DFT results

Calculations on HfZrTiN (Cm, #8) (superlattice, 1/1 stacking) with SevenNet-0 (machine-learned potential) yield a G_Hill of 35.13 GPa, a VRH Young's modulus of 96.09 GPa, a highest zone-center phonon frequency of the computed cell of 520.9 cm⁻¹, a polycrystalline Poisson's ratio ν (Hill average) of 0.367, a longitudinal sound speed in the polycrystalline material of 4.520 km s⁻¹ and a polycrystalline transverse sound velocity of 2.069 km s⁻¹.

Calculations on Fe3Ru (P63/mmc, #194) with SevenNet-0 (machine-learned potential) yield a G_Hill of 40.82 GPa, a VRH Young's modulus of 111.6 GPa, an elastic modulus C11 of 205.6 GPa, an elastic modulus C12 of 137.5 GPa, an elastic modulus C13 of 97.17 GPa and an elastic modulus C33 of 195.1 GPa.

Calculations on CrMoAs4 (P-3m1, #164) (superlattice, 2/2 stacking) with DFT-PBEsol yield a G_Hill of 49.36 GPa, a VRH Young's modulus of 129.2 GPa, a polycrystalline Poisson's ratio ν (Hill average) of 0.308, a longitudinal sound speed in the polycrystalline material of 5.037 km s⁻¹, a polycrystalline transverse sound velocity of 2.652 km s⁻¹ and a Debye temperature from elastic constants of 339.1 K.

With DFT-PBEsol, we obtain for ordered CdSe0.5S0.5 (P3m1, #156) (superlattice, 2/2 stacking) a G_Hill of 15.97 GPa, a VRH Young's modulus of 43.78 GPa, a polycrystalline Poisson's ratio ν (Hill average) of 0.371, a longitudinal sound speed in the polycrystalline material of 3.844 km s⁻¹, a polycrystalline transverse sound velocity of 1.742 km s⁻¹ and a Debye temperature from elastic constants of 196.1 K.

Calculations on TiAu5 (Cmmm, #65) with PET-OMat-S (machine-learned potential) yield a G_Hill of 24.69 GPa, a VRH Young's modulus of 69.70 GPa, a highest zone-center phonon frequency of the computed cell of 189.6 cm⁻¹, a polycrystalline Poisson's ratio ν (Hill average) of 0.411, a longitudinal sound speed in the polycrystalline material of 3.184 km s⁻¹ and a polycrystalline transverse sound velocity of 1.235 km s⁻¹.

With PET-OMAD-S (machine-learned potential), we obtain for ordered In0.5Ga0.25Al0.25Sb (Cm, #8) a G_Hill of 24.04 GPa, a VRH Young's modulus of 61.26 GPa, a polycrystalline Poisson's ratio ν (Hill average) of 0.274, a theoretical Vickers hardness (Hv, empirical model) of 3.630 GPa, a longitudinal sound speed in the polycrystalline material of 3.807 km s⁻¹ and a polycrystalline transverse sound velocity of 2.123 km s⁻¹.

With MACE-MPA-0 (machine-learned potential), we obtain for Zr3Ti3CN2 (P-31m, #162) (superlattice, 2/2 stacking) a G_Hill of 57.79 GPa, a VRH Young's modulus of 153.2 GPa, an elastic modulus C11 of 284.6 GPa, an elastic modulus C12 of 84.55 GPa, an elastic modulus C13 of 86.50 GPa and an elastic modulus C33 of 236.5 GPa.

With PET-OMAD-S (machine-learned potential), we obtain for Ca4AgAuN2 (C2/m, #12) (superlattice, 2/2 stacking) a G_Hill of 33.15 GPa, a VRH Young's modulus of 83.19 GPa, a polycrystalline Poisson's ratio ν (Hill average) of 0.255, a longitudinal sound speed in the polycrystalline material of 4.363 km s⁻¹, a polycrystalline transverse sound velocity of 2.503 km s⁻¹ and a Debye temperature from elastic constants of 308.3 K.